Calculated properties

Calculations on CaYPd2 (P4/mmm) with SG4 (remark: without LO-TO splitting) yield a highest phonon wavenumber at q = 0 (without LO–TO splitting) of 215 cm^-1.
Calculations on YFCl2 (P63/mmc) with LDA yield a ΔE_f of -3.16 eV atom⁻¹.